At the r2SCAN+rVV10 level, HfCl4 adsorbed on fluorinated wurtzite ZnO(0001), with 5.6 bridging F per nm² (coverage 0.92 per nm², intact) (remark: the slab has an unscreened polarization field; a bond of the surface opens) shows a sum of the net atomic Bader charges over the adsorbate of 0.09 e and a ΔE_vac on adsorption of 1.27 eV.
At the PBEsol on HSE06 geometries level, a Si vacancy adjacent to a N dopant on a C site in 4H-silicon carbide (4H polytype, charge -1, spin 1, on the hexagonal site of C and the quasi-cubic site of Si, about Cs symmetry, nucleus: C with 4 Si at 1.87 to 1.90 Å, 2.95 Å from the atom with the most spin, mean of 2 alike) shows a carbon-13 contact hyperfine coupling of 5.54 MHz, a b(¹³C) (where A∥ = a + 2b) of 2.90 MHz and a Voronoi spin population of the atom of 0.051 electrons.
According to RPBE-D3//r2SCAN+rVV10, MeNH2 adsorbed on Si(100)-(2×1), with one H on each dimer atom (coverage 0.85 per nm², intact) (remark: not checked against measurements) has a ΔE_ads (negative means binding) of -0.26 eV.
At the r2SCAN with HSE06 band edges level, a Cu dopant on a Ti site in anatase titanium dioxide (in the growth that favours it most, with chemical potentials relative to the elements of -0.47 eV for Cu and -7.8 eV for Ti) (remark: not checked against measurements) shows an E_f(q = +3, EF = E_VBM) of 0.45 eV, an E_f(q = +2, EF = E_VBM) of 1.01 eV, an E_f(q = 0, EF = E_VBM) of 3.16 eV, an E_f(q = -1, EF = E_VBM) of 3.98 eV, an E_f(q = -2, EF = E_VBM) of 5.96 eV and a formation energy with the Fermi level at midgap of 2.16 eV.